DFT results

low-density amorphous InGaZnO4 (5.53 g/cm³), Zn atom (bonded to 4 O; 3.44 Å from the defect) at an O vacancy (charge +2; the missing O was bonded to 1 In, 1 Ga and 1 Zn; nearest metals Zn at 2.4 Å, In at 2.5 Å, Ga at 2.7 Å, Zn at 3.0 Å and In at 3.2 Å) by LAK on r2SCAN geometries (remark: such values missed their lab check; a learned potential made the glass) → zinc-67 quadrupolar coupling C_Q 8.6 MHz